According to r2SCAN+rVV10 with HSE06 band edges, Fm-3m ThSe(100) on I41/amd HfSiO4(110) (remark: this method failed a lab check: a barrier's change between two metals on one substrate) has an n-type SBH of 1.51 eV and a p-type SBH of 5.78 eV. According to r2SCAN+rVV10 with HSE06 band edges, the Cu3Au(110) [Pm-3m]/ScAlO3(001) [Pnma] contact (remark: this method failed a lab check: a barrier's change between two metals on one substrate) has an n-type SBH of 3.47 eV and a p-type SBH of 3.06 eV. According to r2SCAN+rVV10 with HSE06 band edges, the PdCoO2(01-12) [R-3m]/SnSe(100) [Pnma] contact (remark: this method failed a lab check: a barrier's change between two metals on one substrate) has an n-type SBH of 0.66 eV and a p-type SBH of 0.32 eV. According to r²SCAN, Al(001) contact on Ge(001) with interfacial Ge replaced by Te (1.55×10¹⁴ cm⁻²) (remark: a lone dopant may differ; an idealized interface; this method failed its lab check) has a Schottky barrier height for electrons, φ_Bn of 0.14 eV and a Schottky barrier height to p-type material, φ_Bp of 0.21 eV. According to r2SCAN+rVV10 with HSE06 band edges, the TiSi(110) [Pnma]/CoSb3(110) [Im-3] contact (remark: this method failed a lab check: a barrier's change between two metals on one substrate) has an n-type SBH of 0.55 eV and a p-type SBH of 0.24 eV. According to r2SCAN+rVV10 with HSE06 band edges, Pnma SrRuO3(010) on P4/nmm LaOF(001) (remark: this method failed a lab check: a barrier's change between two metals on one substrate) has an n-type SBH of 4.70 eV and a p-type SBH of 1.69 eV. According to r2SCAN with hybrid band edges, a film of a-MgTiO3 on Si (remark: a learned potential made the glass; this method failed its lab check) has a conduction band offset (barrier for electrons) of 0.495 eV and a valence band offset (barrier for holes) of 3.624 eV. According to r2SCAN with HSE06 band edges, a PtIn2/3C-SiC(100) stack (remark: this method failed its lab check) has an n-type SBH of 0.66 eV and a p-type SBH of 1.56 eV.